DFT results

FeAl3 in P42/mnm, #136, electron carriers by HSE06 + SOC -> thermopower S with 1e+18 carriers/cm³ at 600 K -543 μV K⁻¹, thermopower S with 1e+19 carriers/cm³ at 600 K -453 μV K⁻¹, thermopower S with 1e+20 carriers/cm³ at 600 K -265 μV K⁻¹, thermopower S with 1e+21 carriers/cm³ at 600 K -123 μV K⁻¹
Pd2OF2 in I41/amd, holes by HSE06 + SOC (remark: The holes are so heavy that they may hop rather than move in bands, which the calculation assumes) -> thermopower S with 1e+18 carriers/cm³ at 600 K 859 μV K⁻¹, thermopower S with 1e+19 carriers/cm³ at 600 K 661 μV K⁻¹, thermopower S with 1e+20 carriers/cm³ at 600 K 463 μV K⁻¹, thermopower S with 1e+21 carriers/cm³ at 600 K 266 μV K⁻¹
ZrGeTe in P4/nmm, #129, electron carriers by r²SCAN + SOC (remark: The undoped crystal's own electrons and holes change the coefficient by 10 μV/K or more up to 10²¹ per cm³ at 300 K, up to 10²¹ at 600 K and up to 10²¹ at 900 K, and the second set's often at heavier doping and lower temperature too. Those values, of which some even have their sign reversed, hang on the overlap, and on giving electrons and holes the same relaxation time. r2SCAN can close a real gap. HSE06 gives these bands no gap) -> thermopower S with 1e+18 carriers/cm³ at 600 K -1 μV K⁻¹, thermopower S with 1e+19 carriers/cm³ at 600 K -1 μV K⁻¹, thermopower S with 1e+20 carriers/cm³ at 600 K -1 μV K⁻¹
PbSnTe2 in R3m, #160, p-type carriers by r²SCAN + SOC (remark: The undoped crystal's own electrons and holes change the coefficient by 10 μV/K or more up to 10¹⁹ per cm³ at 300 K, up to 10²⁰ at 600 K and up to 10²⁰ at 900 K, and the second set's often at heavier doping and lower temperature too. Those values, of which some even have their sign reversed, hang on the gap, and on giving electrons and holes the same relaxation time. r2SCAN usually makes a gap too narrow. HSE06 gives these bands a gap of 0.16 eV) -> thermopower S with 1e+19 carriers/cm³ at 600 K 6 μV K⁻¹
KCuThS3 in Cmcm, #63, p-type carriers by HSE06 + SOC -> thermopower S with 1e+18 carriers/cm³ at 600 K 777 μV K⁻¹, thermopower S with 1e+19 carriers/cm³ at 600 K 578 μV K⁻¹, thermopower S with 1e+20 carriers/cm³ at 600 K 382 μV K⁻¹, thermopower S with 1e+21 carriers/cm³ at 600 K 196 μV K⁻¹
double perovskite Ba2LuSbO6, p-type carriers by HSE06 + SOC -> thermopower S with 1e+18 carriers/cm³ at 600 K 821 μV K⁻¹, thermopower S with 1e+19 carriers/cm³ at 600 K 622 μV K⁻¹, thermopower S with 1e+20 carriers/cm³ at 600 K 424 μV K⁻¹, thermopower S with 1e+21 carriers/cm³ at 600 K 229 μV K⁻¹
WAl5 in P6322, #182, p-type carriers by r²SCAN + SOC (remark: The undoped crystal's own electrons and holes change the coefficient by 10 μV/K or more up to 10²¹ per cm³ at 300 K, up to 10²¹ at 600 K and up to 10²¹ at 900 K, and the second set's often at heavier doping and lower temperature too. Those values, of which some even have their sign reversed, hang on the overlap, and on giving electrons and holes the same relaxation time. HSE06 gives these bands no gap) -> thermopower S with 1e+21 carriers/cm³ at 600 K -4 μV K⁻¹
Ge3As2Te6 in R3m, #160, p-type carriers by r²SCAN + SOC (remark: The undoped crystal's own electrons and holes change the coefficient by 10 μV/K or more up to 10²⁰ per cm³ at 300 K, up to 10²⁰ at 600 K and up to 10²⁰ at 900 K, and the second set's often at heavier doping and lower temperature too. Those values hang on the overlap, and on giving electrons and holes the same relaxation time. r2SCAN can close a real gap. HSE06 gives these bands no gap) -> thermopower S with 1e+21 carriers/cm³ at 600 K 32 μV K⁻¹
BaZnSn in P63/mmc, #194, electron carriers by r²SCAN + SOC (remark: The undoped crystal's own electrons and holes change the coefficient by 10 μV/K or more up to 10²¹ per cm³ at 300 K, up to 10²¹ at 600 K and up to 10²¹ at 900 K, and the second set's often at heavier doping and lower temperature too. Those values hang on the overlap, and on giving electrons and holes the same relaxation time. r2SCAN can close a real gap) -> thermopower S with 1e+18 carriers/cm³ at 600 K -9 μV K⁻¹
marcasite FeTe2 in Pnnm, holes by HSE06 + SOC -> thermopower S with 1e+18 carriers/cm³ at 600 K 516 μV K⁻¹, thermopower S with 1e+19 carriers/cm³ at 600 K 321 μV K⁻¹, thermopower S with 1e+20 carriers/cm³ at 600 K 145 μV K⁻¹, thermopower S with 1e+21 carriers/cm³ at 600 K 40 μV K⁻¹
10H-ZnS, electron carriers by HSE06 + SOC -> thermopower S with 1e+18 carriers/cm³ at 600 K -377 μV K⁻¹, thermopower S with 1e+19 carriers/cm³ at 600 K -190 μV K⁻¹, thermopower S with 1e+20 carriers/cm³ at 600 K -60 μV K⁻¹
Bi2Ge2S5 in P-3m1, electrons by r²SCAN + SOC (remark: The undoped crystal's own electrons and holes change the coefficient by 10 μV/K or more up to 10¹⁹ per cm³ at 600 K and up to 10²⁰ at 900 K, and the second set's often at heavier doping and lower temperature too. Those values, of which some even have their sign reversed, hang on the gap, and on giving electrons and holes the same relaxation time. r2SCAN usually makes a gap too narrow. HSE06 gives these bands a gap of 0.62 eV) -> thermopower S with 1e+18 carriers/cm³ at 600 K -39 μV K⁻¹
ZrAs2 in Pnma, #62, electron carriers by HSE06 + SOC -> thermopower S with 1e+19 carriers/cm³ at 600 K -8 μV K⁻¹
LiBiF6 in R-3, #148, p-type carriers by HSE06 + SOC (remark: The holes are so heavy that they may hop rather than move in bands, which the calculation assumes) -> thermopower S with 1e+18 carriers/cm³ at 600 K 912 μV K⁻¹, thermopower S with 1e+19 carriers/cm³ at 600 K 713 μV K⁻¹, thermopower S with 1e+20 carriers/cm³ at 600 K 515 μV K⁻¹, thermopower S with 1e+21 carriers/cm³ at 600 K 316 μV K⁻¹
TaVO5 in P21/c, #14, electron carriers by HSE06 hybrid DFT -> thermopower S with 1e+21 carriers/cm³ at 600 K -52 μV K⁻¹
Nb2Co2GaBi in I-42d, #122, electron carriers by HSE06 + SOC -> thermopower S with 1e+18 carriers/cm³ at 600 K -683 μV K⁻¹, thermopower S with 1e+19 carriers/cm³ at 600 K -485 μV K⁻¹, thermopower S with 1e+20 carriers/cm³ at 600 K -290 μV K⁻¹, thermopower S with 1e+21 carriers/cm³ at 600 K -119 μV K⁻¹